First-principles data

orthorhombic (Pca2_1) Hf0.5Zr0.5O2(111) ferroelectric capacitor with Ru(0001) electrodes at zero bias, 6 cation planes thick, ordered alloy, at +2% biaxial strain, hcp Ru strained to fit the film, abrupt single-domain model, polarization counted from cubic fluorite by r²SCAN+rVV10 (remark: not checked against measurements) -> zero-field out-of-plane polarisation of the structure at the film centre, referenced to the cubic fluorite phase 30.8 μC/cm², electric flux density D at mid-thickness of the film 31.4 μC/cm², out-of-plane strain at the film centre with respect to bulk constrained to the same in-plane lattice 0.1 %, bulk-averaged out-of-plane polar cation–anion offset Δz_bulk 0.15 Å
short-circuited Pt(001)/PbTiO3(001)/Pt(001) capacitor with a tetragonal P4mm film, 17 cation planes thick, ending in PbO, fcc Pt strained to fit the film, abrupt single-domain model, with La in place of all the outermost cations at its top interface, polarized toward the top interface by r²SCAN+rVV10 (remark: not checked against measurements; carriers spilled into the film in r2SCAN+rVV10, so barriers and fields reflect a pinned band edge, not the interface) -> out-of-plane polarisation P_⊥ (film-centre structure, zero field) 58.5 μC/cm², electric flux density D at mid-thickness of the film 55.7 μC/cm²
orthorhombic (Pca2_1) Hf0.5Zr0.5O2(001) ferroelectric capacitor with Mo(110) electrodes at zero bias, 8-cation-layer monodomain film, cation-ordered, sharp interfaces, bcc Mo electrodes strained to the film lattice, 1/2 excess O per terminal cation at the top interface, P referenced to cubic fluorite and directed toward the top electrode by r²SCAN+rVV10 (remark: not checked against measurements) -> zero-field out-of-plane polarisation of the structure at the film centre, referenced to the cubic fluorite phase 54.0 μC/cm², electric flux density D at mid-thickness of the film 53.8 μC/cm², out-of-plane strain at the film centre with respect to bulk constrained to the same in-plane lattice 0.0 %, bulk-averaged out-of-plane polar cation–anion offset Δz_bulk 0.29 Å